{"formula": "NaAgCl2", "sg": "P4/mmm, tetragonal", "xc": "PBEsol+SOC", "reciprocal of the direction-averaged inverse hole effective mass [m₀]": 0.725}
{"formula": "simple cubic Bi", "sg": "Pm-3m", "xc": "SCAN", "remark": "doubtful", "mean Fermi speed [10⁵ m/s]": 17.75}
{"formula": "ordered In0.25Ga0.75Te0.375Se0.625", "sg": "P3m1, trigonal", "case": "external pressure of 1 GPa", "xc": "PBE+D3(BJ)", "reciprocal of the direction-averaged inverse hole effective mass [m₀]": 0.106}
{"formula": "rubidium hexafluoroplatinate(IV)", "sg": "P-3m1, trigonal", "case": "[11-20], [1-100] shear strain component = +0.75%", "xc": "PBE", "remark": "without LO-TO splitting", "highest Γ-point phonon frequency [cm-1]": 550}
{"formula": "ordered W0.5Mo0.5Se2", "sg": "P-6m2, hexagonal", "xc": "rev-vdW-DF2", "mean atomic volume [Å3/atom]": 20.7}
{"formula": "Nb12Pt2AgAl", "sg": "P2/m, monoclinic", "xc": "LAK", "density of electronic states g(E) within roughly 0.4 eV on either side of the Fermi level [states/eV per atom]": 0.955}
{"formula": "ordered GeS0.25Se0.5Te0.25", "sg": "Pm, monoclinic", "xc": "LDA", "lowest optical phonon frequency at Γ (imaginary shown as negative) [cm-1]": 32.99}
{"formula": "diphosphorus triselenide", "case": "ultrathin sheet, ΔL/L0 = +2% along the in-plane direction orthogonal to a shortest lattice vector, other dimensions clamped", "xc": "PBE", "conduction band minimum below the vacuum level [eV]": 3.61}
{"formula": "2H-tin(IV) sulfide", "case": "biaxial ε∥ = +2%, (0001) plane", "xc": "PBEsol+D3(BJ)", "lowest optical phonon frequency at Γ (imaginary shown as negative) [cm-1]": 202.2}
{"formula": "chalcostibite-type copper antimony diselenide", "case": "biaxial ε∥ = +1.5%, (001) plane", "xc": "PBE", "E_strained − E_unstrained [meV per atom]": 2.035, "avg. in-plane stress (+ = tension) [GPa]": 0.938, "reciprocal of the direction-averaged inverse hole effective mass [m₀]": 1.358}
{"formula": "ordered In0.5Ga0.5Sb", "sg": "P3m1, trigonal", "case": "uniaxial [1-100] strain of +1%", "xc": "PBE", "E_strained − E_unstrained [meV per atom]": 0.593, "uniaxial stress σ (positive in tension) [GPa]": 0.605}
{"formula": "Ni2CuAg", "sg": "F-43m, cubic", "xc": "MACE-MPA-0 (machine-learned potential)", "E_form [eV atom⁻¹]": 0.25}
{"formula": "Ba2CrMnO6", "sg": "P-3m1, trigonal", "case": "(0001) plane strained biaxially by +2%, remaining dimensions unchanged", "xc": "PBE", "density of electronic states g(E) within roughly 0.2 eV on either side of the Fermi level [states/eV per atom]": 0.466, "spin polarization near the Fermi level [%]": 78.52, "largest local spin magnetic moment μ_spin [μB]": 2.252, "E_strained − E_unstrained [meV per atom]": 6.346, "avg. in-plane stress (+ = tension) [GPa]": 3.705}
{"formula": "MgY4ScOs2", "sg": "R-3m, rhombohedral", "case": "external pressure of 4.5 GPa", "xc": "PET-OMat-S (machine-learned potential)", "mean atomic volume [Å3/atom]": 21.3}
{"formula": "2H-SiC", "sg": "P63mc", "xc": "PBEsol", "lowest optical phonon frequency at Γ (imaginary shown as negative) [cm-1]": 253.3, "average high-frequency dielectric constant": 7.157, "directionally averaged long-wavelength refractive index": 2.675, "ne − no": 0.071, "experiment": "electronic permittivity 6.51 (2H, in the basal plane), refractive index 2.6686 (2H, at 500 nm); SiC (α (4H or 6H)): size of the birefringence 0.043 (single crystal, at 589 nm)"}
{"formula": "Pb2TiSnO6", "sg": "P4/mmm, tetragonal", "xc": "PBEsol", "remark": "doubtful: it includes the strain energy of another functional's geometry", "E_form [eV atom⁻¹]": -1.89}